Calculated properties

The La–vacancy complex (La_Hf–V_O) in ordered Hf0.5Zr0.5O2 (Pc, monoclinic) (polar orthorhombic phase, alternating Hf/Zr (001) layers, charge state +1, O site coordinated by 2 Hf (2.04–2.13 Å) and 1 Zr (2.17 Å)) was studied in DFT-r2SCAN (remark: such values missed their lab check, which had only other elements), where its initial-state Zr 3d BE shift vs. pristine bulk (one atom, 3.1 Å from defect center) equals 0.13 eV, its initial-state Zr 3d BE shift vs. pristine bulk (one atom, 3.9 Å from defect center) equals 0.31 eV and its initial-state Zr 3d BE shift vs. pristine bulk (one atom, 5.3 Å from defect center) equals 0.43 eV.